Simulation summary

MoF5 (C2/m) | B3LYP (remark: it relaxed far from the starting structure) | calculated band gap 2.81 eV
ZrGeO4 (I41/a) | r2SCAN+D4 | elastic constant C33 329 GPa | elastic constant C44 81.7 GPa | elastic constant C66 109 GPa
CaC$_{2}$ (calcium acetylide) (#139) | PBE | lattice constant a 3.891 Å | lattice constant c 6.391 Å; vs lab value: a = 3.89, c = 6.38 Å (I, tetragonal)
orthorhombic SiS2 (Ibam) | HSE06 | calculated band gap 4.26 eV